{"formula": "Ti4AgC3", "sg": "P63/mmc", "case": "Cu substituting for Ag, 16.7% Cu", "xc": "r2SCAN", "lattice constant a [Å]": 3.067, "lattice constant c [Å]": 23.78, "mean distance from the doped site to its 12 nearest neighbours [Å]": 2.977, "change in volume per atom [%]": -0.714}
{"formula": "zinc tetracyanidoborate", "sg": "P-3m1, trigonal", "xc": "HSE06+D3", "lattice constant a [Å]": 7.496, "lattice constant c [Å]": 5.978, "density [g/cm³]": 1.685, "mean distance to the nearest neighbour [Å]": 1.246, "mean spacing of the layers [Å]": 5.978}
{"formula": "PtTi3", "sg": "Pm-3n, cubic", "case": "cadmium substitutional on titanium (Cd_Ti), 1 in every 24 substituted", "xc": "r2SCAN", "lattice constant a [Å]": 5.033, "mean distance from the doped site to its 14 nearest neighbours [Å]": 2.959, "change in volume per atom [%]": 0.644}
{"formula": "Zr2Nb2CN", "sg": "P4mm", "xc": "r2SCAN", "lattice constant a [Å]": 3.151, "lattice constant c [Å]": 9.157}
{"formula": "InSiTe3", "sg": "P-31m, trigonal", "xc": "r2SCAN+rVV10", "lattice constant a [Å]": 7.085, "lattice constant c [Å]": 7.184}
{"formula": "tungstia", "sg": "Pm-3m, cubic", "case": "copper substitutional on tungsten (Cu_W), 25% Cu doping", "xc": "r2SCAN", "lattice constant a [Å]": 3.782, "mean distance from the doped site to its 6 nearest neighbours [Å]": 1.917, "change in volume per atom [%]": -1.119}
{"formula": "Ru2Sc3Mg", "sg": "P4/mmm, tetragonal", "case": "silver substitutional on magnesium (Ag_Mg), 25% Ag doping", "xc": "r2SCAN", "lattice constant a [Å]": 3.236, "lattice constant c [Å]": 10.58, "mean distance from the doped site to its 12 nearest neighbours [Å]": 3.189, "change in volume per atom [%]": -2.307}
{"formula": "L12 TiPt3", "sg": "Pm-3m", "case": "Zr substituting for Ti, 25% Zr", "xc": "r2SCAN", "lattice constant a [Å]": 3.948, "mean distance from the doped site to its 12 nearest neighbours [Å]": 2.820, "change in volume per atom [%]": 2.062}
{"formula": "Al9Ni2Sr", "sg": "P6/mmm, hexagonal", "case": "copper substitutional on nickel (Cu_Ni), 1 in every 12 substituted", "xc": "r2SCAN", "lattice constant a [Å]": 7.879, "lattice constant c [Å]": 3.918, "mean distance from the doped site to its 9 nearest neighbours [Å]": 2.498, "change in volume per atom [%]": 0.303}
{"formula": "Rh2PuSi2", "sg": "I4/mmm, tetragonal", "xc": "PBEsol", "remark": "not the ground state", "lattice constant a [Å]": 3.996, "lattice constant c [Å]": 10.07}
{"formula": "Al2Si2O7", "sg": "P21/c, monoclinic", "xc": "r2SCAN", "lattice constant a [Å]": 4.737, "lattice constant b [Å]": 9.293, "lattice constant c [Å]": 5.349}
{"formula": "neodymium dioxide", "sg": "C2/m, monoclinic", "xc": "PBEsol", "lattice constant a [Å]": 6.608, "lattice constant b [Å]": 3.982, "lattice constant c [Å]": 6.394, "density [g/cm³]": 7.030, "mean distance to the nearest neighbour [Å]": 2.037, "β of the conventional cell [°]": 98.24}